tetragonal NaLi2KI4 (I-42m)
functional: r²SCAN
mean atomic volume: 41.8 Å³/atom